Computed values

tetragonal CoAlGe (P4/nmm, tetragonal), Pb_Ge, 1 in every 8 substituted
functional: SevenNet-0 (machine-learned potential)
ΔE_sub: 1.24 eV

monoclinic Ba2Hf3O8 (C2/m, monoclinic), P_O (site 1 of 3), 1 in every 16 substituted
functional: r2SCAN
ΔE_sub: 6.51 eV

kesterite Cu2ZnGeS4 (I-4), Sc substituting for Zn, 1 in 5
functional: PBEsol
ΔE_sub: -1.30 eV

C15 TiCo2, Pb_Ti, 1 in every 8 substituted
functional: r2SCAN
ΔE_sub: 2.18 eV

tetragonal ordered Mg0.75Cd0.25Te (P-4m2, tetragonal), I_Te (next to 2 Cd and 2 Mg), 1 in every 16 substituted
functional: r²SCAN+D3(BJ)
ΔE_sub: 1.35 eV

B1 zinc oxide, Se_O, 1 in every 27 substituted
functional: HSE06
ΔE_sub: 4.24 eV

Sc6RuP2 (P31m), Zr substituting for Sc (11-fold site), 1 in 18
functional: HSE06
ΔE_sub: -0.42 eV

orthorhombic Ru3CoNi2Al6 (Amm2, orthorhombic), Ag_Ru (next to 8 Al, 2 Co, 1 Ni and 3 Ru), 1 in every 6 substituted
functional: r²SCAN+SOC
ΔE_sub: 1.60 eV

Hf5Si3 (P63/mcm), Pb substituting for Si, 1 in 12
functional: HSE06
remark: doubtful: it includes the strain energy of another functional's geometry
ΔE_sub: 2.21 eV

tetragonal La4SnSb2 (I-42d, tetragonal), In_Sn, 1 in every 4 substituted
functional: HSE06
ΔE_sub: 0.91 eV

hexagonal Sc2SbBi (P63/mmc, hexagonal), Ti_Sc, 1 in every 16 substituted
functional: r2SCAN
ΔE_sub: 1.52 eV

spinel zinc gallate, Hf_Zn, 1 in every 8 substituted
functional: r²SCAN+D3(BJ)-ATM
remark: doubtful
ΔE_sub: 0.07 eV

cubic CdSe (cadmium selenide) (Fm-3m, cubic), Gd_Cd, 1 in every 16 substituted
functional: r2SCAN
remark: doubtful: it includes the strain energy of another functional's geometry
ΔE_sub: -3.73 eV

rhombohedral La6Rh2CoAu (R3, rhombohedral), Pd_Rh (next to 1 Au and 6 La), 1 in every 8 substituted
functional: PET-OMat-S (machine-learned potential)
ΔE_sub: 0.10 eV

NbSn3S8, Zr_Nb in a sheet, 1 in every 4 substituted
functional: PET-OMAD-S (machine-learned potential)
ΔE_sub: -1.75 eV

BaSb2B2O7 (R32), Al substituting for B, 1 in 6
functional: MACE-MPA-0 (machine-learned potential)
ΔE_sub: -1.51 eV

SrZnC2N4 (P21/m), Al substituting for C (site 1 of 2), 1 in 8
functional: HSE06
remark: doubtful: a missing or small moment may come from starting with too little spin, or none
ΔE_sub: 4.02 eV

CaCl2 (P42/mnm), Y substituting for Ca, 1 in 8
functional: rMS-RPBEl
remark: doubtful: it includes the strain energy of another functional's geometry
ΔE_sub: 2.04 eV

trigonal SrLaCu2As2 (P-3m1, trigonal), Ta_Sr, 1 in every 4 substituted
functional: BLYP
remark: doubtful: it includes the strain energy of another functional's geometry
ΔE_sub: 5.41 eV

MgScSe2 (R3m), P substituting for Se (site 1 of 2), 1 in 14
functional: r2SCAN
ΔE_sub: 0.61 eV

tetragonal V3Al (P4/mmm, tetragonal), Ti_V (9-fold site), 1 in every 24 substituted
functional: r²SCAN+rVV10
ΔE_sub: -0.12 eV

orthorhombic WMo3CrC5 (Amm2, orthorhombic), Co_Cr, 1 in every 5 substituted
functional: optPBE-vdW
remark: doubtful: it includes the strain energy of another functional's geometry
ΔE_sub: 1.64 eV

tetragonal Nb2RuB2 (P4/mnc, tetragonal), Ga_B, 1 in every 16 substituted
functional: HSE06
ΔE_sub: 2.18 eV

cubic Cu3AsS4 (P-43m, cubic), In_As, 1 in every 4 substituted
functional: r²SCAN+SOC
ΔE_sub: -1.69 eV

NbPd3Zn2 (P4/mmm), Ti substituting for Nb, 1 in 4
functional: r²SCAN+SOC
remark: doubtful: it includes the strain energy of another functional's geometry
ΔE_sub: -0.39 eV

tetragonal Hf4RuRh3 (I4/mmm, tetragonal), Nb_Hf, 1 in every 16 substituted
functional: PBEsol
ΔE_sub: 1.35 eV

Ge3Si5 (I-42m), As substituting for Ge (site 1 of 2), 1 in 24
functional: PET-MAD-S 1.6 (machine-learned potential)
ΔE_sub: 0.20 eV

monoclinic Pb4Sn3S4Se3 (Cm, monoclinic), As_S (site 3 of 4), 1 in every 12 substituted
functional: PET-OMat-S (machine-learned potential)
ΔE_sub: 1.16 eV

TaIr (Pmma), Ge substituting for Ir (site 1 of 2), 1 in 12
functional: PET-OMat-S (machine-learned potential)
ΔE_sub: 1.28 eV

orthorhombic Mg3CdZn2O6 (Pmm2, orthorhombic), Al_Zn (site 1 of 2), 1 in every 8 substituted
functional: MACE-MPA-0 (machine-learned potential)
ΔE_sub: -3.31 eV

tetragonal TaAs (tantalum arsenide) (I41md, tetragonal), Be_As, 1 in every 18 substituted
functional: PET-OMat-S (machine-learned potential)
ΔE_sub: 2.41 eV

tetragonal Cs2ThBrI5 (I4mm, tetragonal), Ra_Cs, 1 in every 8 substituted
functional: SCAN
remark: doubtful: it includes the strain energy of another functional's geometry
ΔE_sub: 0.95 eV